According to PBEsol+DMFT, Al2Ni3As (space group #166) (with the lattice vectors of Mg2Ni3As) has a long-time d-shell moment in the paramagnet (maximum over sites) of 0.062 μB, a largest instantaneous d-shell moment m_inst of 0.979 μB and a ratio of the quasiparticle effective mass to the band mass of 1.258. At the PBEsol level, ZnAgAsO4 (space group #63) shows an atomic volume of 12 Å^3/atom. At the PET-OMAD-S+D3(BJ) (machine-learned potential) level, Cu2CdSnSe3Te (space group Cm) (-1.5% biaxial strain in the (010) plane) shows an atomic volume of 24 Å^3/atom. At the DD-RSH-CAM level, RbCsHgTe (space group #216) shows a theoretical direct gap Eg,dir of 2.983 eV. According to PBEsol, ordered Na0.8Li0.2I (space group #166) has a directionally averaged hole effective mass (harmonic mean) of 0.815 mₑ, a Hill shear modulus of 9.66 GPa, an E_VRH of 24.60 GPa, a second-order elastic constant C11 of 29.36 GPa and a second-order elastic constant C12 of 11.47 GPa. According to r²SCAN, δ-NbNi3 ((010) in-plane biaxial strain of -1.6%) has a lowest q = 0 optical phonon frequency ν_opt (minus sign if imaginary) of 151.1 cm^-1. According to MACE-MPA-0 (machine-learned potential), V4GeSn3 (space group Amm2) (remark: without LO-TO splitting) has an ω_max(Γ) of 269 cm^-1. At the PET-OMat-S (machine-learned potential) level, CsLiCdTe2 (space group #119) shows a formation energy per atom of -0.9 eV atom⁻¹. At the GFN1-xTB (tight binding) level, Pb3SnSe3Te (space group #160) ((0001) in-plane biaxial strain of -3%) shows a lowest q = 0 optical phonon frequency ν_opt (minus sign if imaginary) of 22.26 cm^-1. At the MS1 level, MgSnF6 (space group #225) shows an atomic volume of 15 Å^3/atom. At the r²SCAN level, TiNiSi (space group #12) shows a room-temperature resistivity of 42 μΩ-cm. According to r2SCAN+rVV10, Sn2TiS3Se3 (space group #156) (external pressure of 0.5 GPa) has a volumetric change of -1.687 %.